| crystal | system | theory | remark | activation barrier (from the adsorbed state) [eV] |
|---|---|---|---|---|
| bare TiN(100) slab | reaction [C3H7O]* + Ru(tmm)(CO)3 → [C3H7O]Ru(tmm)(CO)2* + CO (Ru(tmm)(CO)3 = tricarbonyl(trimethylenemethane)ruthenium) at a full inhibitor layer of isopropanol (bound by iPrOH → C3H7O* + ½ H2; 5.0 per nm²), less one molecule per cell,, 1.78 nm² cell | optB88-vdW//r2SCAN+rVV10 | not checked against measurements; from a constrained structure, not a true saddle; its electronic state is in doubt; other bonds change too | 3.80 |